Simulation summary

monoclinic Na2ZnSnO4 (space group P2/m) | QSGW with the vertex | band gap by QSGW with the vertex: 5.01 eV | least direct gap by QSGW with the vertex: 5.04 eV
cubic Li2RhGa (space group F-43m), (331) facet | r²SCAN | surface energy: 1.1 J/m2